DFT results

Formula & Space group & System & Functional & Remark & Result \\
\hline
cubic Sc2O3 & Ia-3 & H on O's site & HSE06 & this method missed its lab check & highest stable charge 1 e; lowest stable charge -1 e \\
[Cu(H2O)4]⁺(aq) + CHN4⁻(aq) ⇌ [Cu(CHN4)(H2O)2](aq) + 2 H2O & - & ligand, in any protonation state: tetrazolate & ωB97M-V/SMD//B3LYP-D4 with 12 explicit outer waters & this method missed its lab check; the method's mean absolute error on like measurements is 1.8 log units & log10 of the binding constant at 25 °C 4.4; standard Gibbs energy of reaction at 25 °C -25.0 kJ/mol \\
F-loss channel forming WO⁻ in DEA to gaseous WOF & - & - & r2SCAN-D4//ωB97X-D3(BJ) & not checked against measurements & thermochemical threshold energy at 0 K 5.16 eV \\
BOC(CF3)(CHC(CF3)(O))(ads) on Rh(111) & - & - & optB88-vdW//rev-vdW-DF2 & the same calculation in rev-vdW-DF2 missed its lab check & formation energy (against BH3(g), H2O(g), CH4(g), HF(g) and H2(g)) 5.91 eV \\
C49 TiSi2 & - & - & r2SCAN + spin-orbit coupling & not checked against measurements & ballistic conductance per area (across the (111) plane) 0.374 ×10¹⁵ S/m²; ballistic conductance per area (mean over all planes) 0.329 ×10¹⁵ S/m² \\
chlorinated (0001) surface of α-Al2O3 bearing 5.1 terminal chlorine atoms and 5.1 bridging OH groups per square nanometer & - & etch step *AlCl + *O + HF(g) + H2O(g) → *AlCl-F + *O-H + H2O(g) (HF splitting its H-F bond over AlCl and O, with H2O as the proton's relay), 1.37 nm² surface cell & HSE06-D3(BJ)//r2SCAN+rVV10 & not checked against measurements; a barrierless path may exist; a higher saddle may lie on the way; the saddle covers only a later part of the step & activation barrier (from the start of the path) 0.67 eV; transition-state energy (relative to the separated reactants) -0.86 eV; overall barrier (largest rise from any state to a later one, desorption included) 1.09 eV \\
AuAl2 & Fm-3m & (100) surface, fluorite-type structure, 18.0 Å slab, relaxed in the 1×1 cell, cut between atomic planes 1.50 Å apart, with Al outermost on one side and Au on the other, on the side cut with Al outermost, for the outermost Al atom & r2SCAN & - & outward displacement from the bulk site -0.02 Å; lateral displacement from the bulk site 0.00 Å; Bader charge 0.95 e; shortest Al-Au distance 2.575 Å \\
diamond cubic Si & Fd-3m, No. 227 & C(Si)-Sb(Si) pair, charge 0, spin 1/2, about C3v symmetry, nucleus: Si with 3 Si at 2.34 Å and 1 Sb at 2.57 Å, 4.32 Å from the atom with the most spin, mean of 3 alike & DD-PBE0 on HSE06 geometries & - & net spin on the atom (in its Voronoi cell) 0.048 electrons \\
amorphous In-Ga-Zn oxide (In:Ga:Zn = 5:1:6) & - & O atom (bonded to 2 In and 1 Zn; 3.57 Å from the defect) at an O vacancy (charge 0; the missing O was bonded to 1 In, 1 Ga and 2 Zn; nearest metals Ga at 1.7 Å, In at 1.8 Å, Zn at 1.9 Å, Zn at 2.8 Å and Zn at 2.9 Å) & r2SCAN & such values missed their lab check; a learned potential made the glass & quadrupole coupling C_Q of ¹⁷O 4.86 MHz; field-gradient asymmetry η 0.59 \\
cleavage of the Si–C bond in Si(OH)F2-CH2SiH3 (model cluster for SiC or SiCO) by aqueous OH⁻ & - & 3 additional explicit water molecules, 1 M etchant, associative mechanism & r2SCAN-D4/SMD//B3LYP-D4 & this method missed its lab check; the change with temperature is unreliable & log10 of the Eyring rate per bond in s⁻¹ (80 °C, 1 mol/L of etchant) -4.5 \\
CH3NH adsorbed on Si-terminated PtSi(011) (axes b < a < c) & - & - & rev-vdW-DF2 & this method missed its lab check & formation energy (against CH4(g), NH3(g) and H2(g)) -0.32 eV \\
N dangling bond (backed by two Si) near the interface of Si3N4 on the polar faces of GaN & - & 1.8 Å into the amorphous Si3N4 from interface 2, the N face, (000-1), of GaN against Si3N4, total charge 0, reaction: among the atoms of N• + H2, a step that breaks N-H and N-H and forms N-H & LC-ωPBE & one path at one site in one model; an end point may not be fully relaxed; not checked against measurements & reaction energy from separated reactants to separated products -0.34 eV \\
SiO2 on Si(001) & - & O atom (bonded to 2 Si at 1.57 to 1.80 Å with an angle of 144°; 3.6 Å from the defect's centre; 3.1 Å into the amorphous SiO2 from the interface) at an O dangling bond (backed by one Si) (charge -1; 4.0 Å into the amorphous SiO2 from the interface) in a stack & PBEsol ΔSCF on HSE06 geometries & atoms' shifts narrowly missed their lab check; one small model of the interface & core-level O 1s binding-energy shift (relative to the same atom without the defect) -2.32 eV; initial-state part of the O 1s shift (relative to the same atom without the defect) -2.09 eV; final-state (screening) part of the O 1s shift (relative to the same atom without the defect) -0.23 eV \\
OH-terminated amorphous SiO2 (4.1 OH nm⁻²) & - & reaction O-H* + HfCp(NMe2)3 → O-Hf(C5H5)(NMe2)2* + HNMe2 (HfCp(NMe2)3 = (cyclopentadienyl)tris(dimethylamido)hafnium) at a full inhibitor layer of trimethoxy(propyl)silane (bound by Si(nPr)(OMe)3 + H* → SiC5H13O2* + CH4O; 2.8 per nm²), less one molecule per cell,, in-plane cell area 1.45 nm², pressure of the gas 10 Pa & transition-state theory on rev-vdW-DF2//r2SCAN+rVV10 & not checked against measurements; from a constrained structure, not a true saddle; one patch of a glass that a learned potential made; the slab has a lower form; the top may be a constrained point on the way into the layer; with estimated vibrations & Arrhenius activation energy of the reaction from the adsorbed state (250 °C) 1.35 eV; log10 of the rate constant of the reaction from the adsorbed state in s⁻¹ (250 °C) -2.8; log10 of the reaction probability per collision (250 °C) -14.8 \\
gas-phase reaction Sb(NMe2)3 + HF → SbF(NMe2)2 + HNMe2 & - & - & ωB97M-V//PBE0-D3(BJ) & not checked against measurements; the reactants first form a complex; the barrier from the reactants' complex may be much higher & activation enthalpy at 298 K (one step, from separated reactants) -41.7 kJ/mol; Gibbs energy of activation at 298 K and 1 bar (one step, from separated reactants) 2 kJ/mol; Gibbs energy of activation at 500 K and 1 bar (one step, from separated reactants) 32 kJ/mol; Gibbs energy of activation at 700 K and 1 bar (one step, from separated reactants) 62 kJ/mol \\
isolated neutral Tc–Ta diatomic system & - & energies in the center-of-mass system, collision at zero impact parameter, lowest state found & scalar-relativistic PBE0 & not checked against measurements & distance of closest approach (at 300 eV) 0.933 Å; distance of closest approach (at 1000 eV) 0.709 Å; distance of closest approach (at 3000 eV) 0.523 Å \\
zircon (ZrSiO4) & - & Au(Si) & HSE06 & spin-orbit coupling matters here, and is left out; less sure for a partly filled d or f shell; the host's gap may be too narrow & transition level above valence band (-2/-3) 4.04 eV; transition level below conduction band (-2/-3) 2.41 eV \\
wet-etch reaction in which liquid water breaks the Si-Si bond of silicon modeled as a Si(SiH3)2(OH)-SiH3 cluster & - & pure water, 4 explicit water molecules added, via the associative pathway & r2SCAN-D4/SMD//B3LYP-D4 & this method missed its lab check; the change with temperature is unreliable & log10 of the Eyring rate per bond in s⁻¹ (80 °C, in pure water) -2.6; log10 of the Eyring rate per bond in s⁻¹ (160 °C, in pure water) -1.5 \\
Ba-doped monoclinic HfO2 (P21/c) with Ba on 9.38% of cation sites and charge-compensating vacancies on 4.69% of O sites & - & zero external stress, random alloy modelled by one Hf29Ba3O61 SQS & r2SCAN+rVV10 & not checked against measurements; a more distorted form of the stress-free polar phase is lower & energy relative to the polar Pca21 phase -46.1 meV per formula unit \\
amorphous HfO2 with 6.7 OH per nm² & - & reaction O-H* + SiPh(OMe)3 → O-SiPh(OMe)2* + MeOH (SiPh(OMe)3 = trimethoxy(phenyl)silane), 1.19 nm² cell, gas at 10 Pa & transition-state theory on HSE06-D3(BJ)//r2SCAN+rVV10 & r2SCAN+rVV10 missed its lab check on sticking probabilities; includes a surface proton's move; one patch of a glass that a learned potential made; the saddle covers only part of the step & log10 of the net rate per site in s⁻¹, ignoring competing reactions (150 °C) 4.0; log10 of the net rate per site in s⁻¹, ignoring competing reactions (250 °C) 4.2; log10 of the net rate per site in s⁻¹, ignoring competing reactions (350 °C) 3.8; log10 of the net rate per site in s⁻¹, ignoring competing reactions (450 °C) 2.9 \\
orthorhombic antipolar Hf0.5Zr0.5O2 (space group No. 61, Pbca) containing yttrium on 6.25% of its cation sites and charge-balancing oxygen vacancies on 1.56% of its O sites & - & epitaxial constraint: polar phase (001), biaxial strain -1%, orientation of lowest energy for this phase, 1 SQS, Hf15Zr15Y2O63 & r2SCAN+rVV10 & - & mean Bader charge of Y 2.23 e; mean Bader charge of Hf 2.73 e; mean Bader charge of Zr 2.69 e; mean Bader charge of O -1.36 e \\
O + O system (two neutral atoms in free space) & - & lowest state found, E(AB) − E(A) − E(B) & scalar-relativistic MP2 & not checked against measurements & interaction energy (0.6 Å apart) 79.58 eV; interaction energy (0.8 Å apart) 14.10 eV; interaction energy (0.9 Å apart) 2.722 eV; interaction energy (1 Å apart) -2.668 eV; interaction energy (1.1 Å apart) -4.906 eV \\
In-Ga-O in the amorphous phase (In:Ga at. ratio 3:1) & - & O atom (bonded to 2 In and 1 Ga; to 2 In and 2 Ga without the defect; 2.57 Å from the defect) at an O vacancy holding one H (charge -1; as H on metal; the missing O was bonded to 3 In and 1 Ga; nearest metals In at 2.1 Å, Ga at 2.2 Å, In at 2.5 Å, In at 2.7 Å and In at 3.7 Å) & HSE06 on r2SCAN geometries & such values missed their lab check; a learned potential made the glass; it may ionize in a larger cell; metals trap two of the electrons, and in HSE06 such forms are almost never as stable as charge +1 & quadrupole coupling C_Q of ¹⁷O 5.70 MHz \\
electron-impact cracking of TeBr3 gas to TeBr2⁺ + Br + 2e⁻ & - & - & ωB97M-V//ωB97X-D3(BJ) & not checked against measurements & thermochemical threshold energy at 0 K 9.53 eV \\
homogeneous gas reaction in which MoCl5 and Zn(C2H5)2 swap ligands to yield Mo(C2H5)Cl4 and Zn(C2H5)Cl & - & - & PW6B95-D3(BJ)//ωB97X-D3(BJ) & not checked against measurements & reaction enthalpy at 298 K -104.0 kJ/mol \\
gas-phase reaction [Mg(Me-amd)2]2 → 2 Mg(Me-amd)2 & - & Me-amd: N,N'-dimethylacetamidinato & PBE0-D3(BJ) & not checked against measurements & dissociation enthalpy at 298 K 131.3 kJ/mol; reaction entropy at 298 K and 1 bar 212 J/(mol K) \\
zinc blende InP & - & Pb(In), q = +1, n_def = 1 × 10²⁰ cm⁻³, no scattering by free carriers & PBEsol (partly with r2SCAN force constants) + T-matrix and Boltzmann transport & the same calculation in r2SCAN missed its lab check on dopants that give free carriers & lattice thermal conductivity at 300 K (with only the defect's mass change) 24.8 W/(m K) \\
β-Si3N4(0001) with 6.0 NH2 and 6.0 NH per nm², after replacing 0.7 NH2 per nm² by F & - & 1.50 nm² surface cell & r2SCAN+rVV10 & - & mean Bader charge before the modification (surface Si bonded to 1 F of the added atoms) 3.22 e; mean Bader charge after the modification (surface Si bonded to 1 F of the added atoms) 3.26 e; mean length of the intact back bonds to N before the modification (surface Si bonded to 1 F of the added atoms) 1.723 Å; mean length of the intact back bonds to N after the modification (surface Si bonded to 1 F of the added atoms) 1.708 Å \\
GaN(0001), with NH2 on three in four of the top Ga atoms and NH3 on the rest & - & band of the scissor of NH2 bonded to Ga (mixed with the antisymmetric deformation of NH3 bonded to Ga; the 2nd highest in wavenumber of 4 such; 3 modes per cell), 1.0 nm² cell & PBEsol & the slab has an unscreened polarization field & harmonic wavenumber (intensity-weighted mean) 1540 cm-1 \\
the reaction hfac* → CF3CCHC(CF3)O* + O* on Al-terminated θ-CuAl2(001) & - & hfac: hexafluoroacetylacetonate & r2SCAN+rVV10//rev-vdW-DF2 & the same calculation in rev-vdW-DF2 missed its lab check; the surface itself rearranges & activation barrier from the adsorbed reactant 0.23 eV \\
intermetallic RuAl & Pm-3m, No. 221 & randomly distributed Al vacancies, concentration 12% on the aluminum sublattice, 6.1 per 100 sites overall & PBEsol & - & typical distance from Al to the nearest Al 2.87 Å; typical distance from Al to the nearest Ru 2.53 Å; typical distance from Ru to the nearest Ru 2.82 Å \\
one F atom replacing one O atom in amorphous In-Ga-Zn oxide (In:Ga:Zn atomic ratio 4:2:3) & - & O site with O–In bonds of 2.07, 2.10 and 2.17 Å before defect formation, ε_F at the CBM, μ = ½E(F2) and ½E(O2) & r2SCAN & a learned potential made the glass; not checked against measurements; one site in one model & formation energy (charge +1) -1.59 eV \\